First-principles data

Task: estimate the r²SCAN+rVV10 result for alpha-bismuth monobromide in #12.
Answer: elastic constant (C46) -0.6 GPa

Q: What does r²SCAN give for LaMg6Zn6 in #71?
A: The elastic constant (C44) is 41.3 GPa, the elastic constant (C55) is 46.9 GPa and the elastic constant (C66) is 42.7 GPa.